Calculated properties

| formula | symmetry | system | theory | remark | Fermi surface area summed over both spins [Å⁻²] | mean Fermi velocity [×10⁵ m/s] | density of states at the Fermi level [states/(eV atom)] |
|---|---|---|---|---|---|---|---|
| fluorite-type In₂Pt | - | - | r²SCAN | not checked against measurements | 32.2 | 12.3 | 0.368 |
| D022 vanadium trialuminide | - | D022 structure | TASK | not checked against measurements | 3.35 | 2.94 | 0.181 |
| γ-MoNi₃ | - | with the a axis shorter than b | TASK | not checked against measurements | 29.9 | 3.40 | 0.745 |
| B2 PdCu | Pm-3m | - | PBEsol | not checked against measurements | 35.4 | 6.39 | 0.803 |
| palladium silicide | P-62m | - | RPBE | not checked against measurements | 16.4 | 7.31 | 0.213 |
| CGaV₂ | P6₃/mmc | - | RPBE | not checked against measurements | 25.1 | 3.57 | 0.614 |
| D022-Ga₃Ti | - | - | r2SCAN + SOC | not checked against measurements | 21.4 | 6.80 | 0.325 |
| CsCl-type AgLi | Pm-3m | - | RPBE | not checked against measurements | 28.8 | 11.1 | 0.290 |
| MnP-type nickel monosilicide | - | - | RPBE | not checked against measurements | 24.3 | 7.00 | 0.281 |
| tetragonal Mo5Si3 | I4/mcm | - | HSE06 | not checked against measurements | 17.7 | 4.57 | 0.367 |
| LuPt₂Si₂ | I4/mmm | - | r²SCAN | not checked against measurements; the lattice has imaginary phonons at 295 K in one or more functionals | 27.2 | 6.18 | 0.510 |
| Au2Be | I4/mmm | - | r2SCAN + SOC | not checked against measurements | 33.5 | 12.7 | 0.246 |